B6P (space group R-3m), H_i center, at the chemical potential limit most favorable to the defect by r2SCAN with HSE06 band edges → formation energy with Fermi level at valence band top (charge +1) 0.40 eV, formation energy with Fermi level at valence band top (charge 0) 3.15 eV, formation energy with Fermi level at valence band top (charge -1) 5.12 eV
AlCuGa4Te8(102) surface (space group P-42m), Te termination above Ga2AlTe2 and, on the other side, Te termination above CuGa2Te2 by r2SCAN+rVV10 → mean surface energy 0.57 J/m², mean tensile surface stress averaged over directions 0.2 N/m
O8W2Zr (space group P213), V_O center, 4a site (0.48, 0.48, 0.48), most favorable growth conditions for the defect by r2SCAN with HSE06 band edges (remark: further charges may be stable) → formation energy with Fermi level in mid gap -0.17 eV
BiCr4O14Rb (space group P21/c), Sn_Bi center by r2SCAN with HSE06 band edges → transition level above valence band (+1/0) 2.62 eV, transition level below conduction band (+1/0) 0.81 eV, transition level above valence band (0/-1) 2.81 eV, transition level below conduction band (0/-1) 0.61 eV
Mg4ZrN4 (space group P-1), Zr vacancy by HSE06 hybrid DFT (remark: further charges may be stable) → transition level above valence band (+4/+2) 0.74 eV, transition level below conduction band (+4/+2) 1.66 eV, transition level above valence band (+2/+1) 1.39 eV, transition level below conduction band (+2/+1) 1.02 eV, transition level above valence band (+1/0) 1.98 eV, transition level below conduction band (+1/0) 0.43 eV
antiperovskite AlNTi3(110) surface, a half layer of Ti termination above TiAlN by r2SCAN meta-GGA → work function 2.90 eV
Sr2O(CN2) (space group R-3m), interstitial N by r2SCAN with HSE06 band edges → unpaired electrons (charge 0) 1, unpaired electrons (charge -1) 0.00, unpaired electrons (charge -3) 0.00
CrSe2 (space group P63/mmc) by r2SCAN+rVV10 → computed layer band gap 0.53 eV, computed layer least direct gap 0.63 eV